r²SCAN+rVV10 run on bare α-quartz SiO2(0001), closed by siloxane bridges, etch step (*O)4Si + HF(g) + NH3(g) → (*O)3SiF + *OH + NH3(g) (HF breaking the Si-O back bond, with NH3 as the proton's relay), 1.44 nm² cell (remark: one edge is a state of the slab's back) finished: E_HOMO − E_vac of the slab before reaction = -8.78 eV, lowest unoccupied level of the slab relative to the vacuum level before reaction = -2.26 eV
r²SCAN+rVV10 run on H-covered Si(111), reaction GeH2(g) + H* → GeH3* (insertion in a surface bond) at a surface Si atom, 1.15 nm² cell (remark: its k-points omit Γ, so the gap may be too wide) finished: E_HOMO − E_vac of the slab before the reaction step = -5.00 eV, slab LUMO energy relative to vacuum before the reaction step = -3.74 eV
r²SCAN+rVV10 run on β-Si3N4(0001) with respective NH2 and NH surface densities of 6.0 and 6.0 nm⁻², reaction N-SiH2I* + H → N-SiH2* + HI (ligand's removal by a hydrogen atom; following N-H* + SiH2I2 → N-SiH2I* + HI; the grafted Si is bonded to one NH of the surface), 1.50 nm² cell finished: E_HOMO − E_vac of the slab before the reaction step = -4.80 eV, slab LUMO energy relative to vacuum before the reaction step = -0.94 eV, E_HOMO − E_vac of the slab after the reaction step with any gaseous product removed = -4.32 eV, post-reaction slab LUMO (vs. vacuum, any volatile product removed) = -2.17 eV
r²SCAN+rVV10 run on Si0.5Ge0.5(100)-(2×1), with one F on each dimer atom, etch step H(g) → H (on the site's neighbour Si), with the surface's Ge-Si parted (the first reaction of H• near the Si-Si back bond of (*GeF)(*Si)2SiF), at a site with one Si that starts bonded to Si at 2.35, Ge at 2.40, Ge at 2.40 and Ge at 2.40 Å, 1.22 nm² cell (remark: its k-points omit Γ, so the gap may be too wide; one random arrangement of the alloy) finished: E_HOMO − E_vac of the slab before reaction = -7.05 eV, lowest unoccupied level of the slab relative to the vacuum level before reaction = -5.64 eV